First-principles data

Crystal & Case & Functional & Remark & Result \\
\hline
elementary step CH$_3$CHCH* → CH$_2$CHCH* + H* at the Al/Rh-terminated (110) surface of RhAl & - & harmonic transition-state theory on r²SCAN+rVV10//rev-vdW-DF2 & the same calculation in rev-vdW-DF2 missed its lab check on barriers & log10 of the forward rate constant in s⁻¹ (200 °C) 2.7; log10 of the forward rate constant in s⁻¹ (300 °C) 4.4; log10 of the forward rate constant in s⁻¹ (400 °C) 5.7; log10 of the backward rate constant in s⁻¹ (300 °C, per site at unit coverages) 5.0 \\
SiHBr$_3$* dissociation to SiBr$_3$* + H* at the (110) surface of tungsten & - & RPBE//rev-vdW-DF2 & it probably has a faster way to split; the saddle is mainly another motion than the bond's breaking; the reactant is unbound in this method, so this means little; the top lies below the separated reactants or products & activation barrier from the adsorbed reactant -0.19 eV \\
bare TiN(100) surface & Mo atom (bonded to 6 C) of intact adsorbed Mo(CO)6, θ = 0.86 nm⁻² & r²SCAN ΔSCF on r²SCAN+rVV10 geometries & its lab check passed, but had no case like this; its calibration, in a metal, may not carry over; less sure for a transition metal in a compound & core-level Mo 3d5/2 binding energy (from the Fermi level, calibrated to one measured line) 228.78 eV \\
GaN & H$_{i}$-Fe$_{Ga}$ complex, charge +1, C3v symmetry, local vibrational mode: the 3rd highest of 3, mostly of atoms other than the defect's H, in a phonon gap & r2SCAN & - & share of the mode's kinetic energy (on an N 1.02 Å from the defect's H) 0.47; share of the mode's kinetic energy (on a nearby N, the highest in share of 3 such) 0.14; share of the mode's kinetic energy (on a nearby N, the 2nd highest in share of 3 such) 0.08; share of the mode's kinetic energy (on a nearby N, the 3rd highest in share of 3 such) 0.05; share of the mode's kinetic energy (on the defect's H) 0.03 \\
SnCl$_3$⁻ formation by electron attachment to gas-phase SnCl$_4$ with loss of a neutral chlorine atom & - & B2GP-PLYP-D3(BJ)//ωB97X-D3(BJ) & not checked against measurements & thermochemical threshold energy at 0 K -0.64 eV \\
a-InGaZnO (In:Ga:Zn = 4:2:3) & In atom (bonded to 5 O; 3.89 Å from the defect) at an O vacancy holding two H (charge +2; as one H on metal and a hydroxyl; the missing O was bonded to 1 In, 1 Ga and 2 Zn; nearest metals Ga at 1.8 Å, Zn at 2.1 Å, In at 2.5 Å, Zn at 2.9 Å and Zn at 3.5 Å) & HSE06 on r²SCAN geometries & such values missed their lab check, which had only other elements; a learned potential made the glass & quadrupole coupling C_Q of ¹¹⁵In -227 MHz \\
amorphous Ta2O5 with 4.7 OH per nm² & reaction C5H7O2* + H2O → Hacac + OH* at a full inhibitor layer of acetylacetone (enol) (bound by Hacac + OH* → C5H7O2* + H2O; 3.1 per nm²), 1.27 nm² cell & r²SCAN+rVV10 & one patch of a glass that a learned potential made; the slab has a lower form; the top comes before the co-reactant splits & H-O distance at the transition state (a bond that the reaction forms) 1.00 Å; O-Ta distance at the transition state (a bond that the reaction forms) 2.03 Å; O-H distance at the transition state (a bond that the reaction breaks) 1.75 Å; lower bound on the transition state's imaginary frequency 185 cm-1 \\
hydroxylated wurtzite ZnO(0001) bearing 5.6 μ-OH per nm², after Br replaced 3.7 OH per nm² & surface area of 1.08 nm² per cell & r²SCAN+rVV10 & the polar slab has an unscreened field & mean Bader charge before the modification (surface Zn bonded to 1 Br of the added atoms) 1.30 e; mean Bader charge after the modification (surface Zn bonded to 1 Br of the added atoms) 1.25 e; mean length of the intact back bonds to O before the modification (surface Zn bonded to 1 Br of the added atoms) 1.980 Å; mean length of the intact back bonds to O after the modification (surface Zn bonded to 1 Br of the added atoms) 1.980 Å \\
the reaction Rh(CH3)Cl2* → RhCl2* + CH3* on Rh(111) & - & rev-vdW-DF2 & this method missed its lab check & activation barrier from the adsorbed reactant 0.31 eV \\
SiH$_4$ on Si$_{0.5}$Ge$_{0.5}$(100) where every dimer has OH on its Si atom and H on its Ge atom, these alternating sides along the row & molecularly adsorbed at 0.82 per nm² & ωB97M-V//r²SCAN+rVV10 & not checked against measurements; one random arrangement of the alloy & adsorption energy (negative if bound) -0.35 eV \\
AlMe2Cl adsorbed on Ru(0001), with a quarter layer of O in hcp hollows (2×2) & molecularly adsorbed at 0.99 per nm² & r²SCAN+rVV10 & - & net Bader charge on the adsorbate 0.20 e; work function change on adsorption 0.00 eV \\
amorphous SiO$_2$ surface at a coverage of 4.1 OH per nm² & C atom (in C8H20HfO4; bonded to 3 H and C; C-C 1.51 Å) of reacted Hf(OEt)4 (split into C6H15HfO3 (on O) and C2H5O (on Si)), θ = 0.34 nm⁻² & PBEsol ΔSCF on r²SCAN+rVV10 geometries & not checked against measurements; one small patch, and a learned potential made the glass; the surface is metastable, as it has a lower form; other products may be lower & core-level C 1s binding-energy shift (relative to C bonded to 3 H and C in gaseous Hf(OEt)4) 0.35 eV \\
gas-phase dissociative electron attachment e⁻ + SiMe2(NHSiMe3) → SiMe2 + NHSiMe3⁻ & - & r²SCAN-D4//ωB97X-D3(BJ) & not checked against measurements & thermochemical threshold energy at 0 K 2.18 eV \\
CNH* dissociation to CN* + H* at the (111) surface of copper & - & harmonic transition-state theory on r²SCAN+rVV10//rev-vdW-DF2 & the same calculation in rev-vdW-DF2 missed its lab check on barriers & log10 of the forward rate constant in s⁻¹ (200 °C) 5.0; log10 of the forward rate constant in s⁻¹ (300 °C) 6.4; log10 of the forward rate constant in s⁻¹ (400 °C) 7.3; log10 of the backward rate constant in s⁻¹ (300 °C, per site at unit coverages) 2.7 \\
BH$_2$Br adsorbed on the Mo (110) facet & - & detailed balance with unit sticking on r²SCAN+rVV10//rev-vdW-DF2 & the same calculation in rev-vdW-DF2 missed its lab check on binding energies; some starts fell apart, so it may be short-lived & log10 of the desorption rate constant in s⁻¹ (200 °C) -16.4; log10 of the desorption rate constant in s⁻¹ (300 °C) -10.6; log10 of the desorption rate constant in s⁻¹ (400 °C) -6.6 \\
bare AlN(10-10) surface & Cl atom (in BCl2; bonded to B, and to Al of the surface) of reacted BCl3 (split into BCl2 (on Al and N) and Cl (on Al)), θ = 1.08 nm⁻² & HSE06 ΔSCF on r²SCAN+rVV10 geometries & not checked against measurements; other products may be lower & core-level Cl 2p3/2 binding-energy shift (relative to Cl bonded to B in gaseous BCl3) -0.65 eV \\